Ga₅As₃Te₃(001) surface in Cm, no. 8 | r2SCAN | E_surf 0.61 J/m²
FeB-type MnB(102) surface | r2SCAN | E_surf 2.91 J/m²
Al₂Ca₆O(111̄) surface in C2/m, no. 12 | r2SCAN | E_surf 0.72 J/m²
Ta₂InSe₄(010) surface in Imm2, no. 44 | r2SCAN+rVV10 | E_surf 0.19 J/m²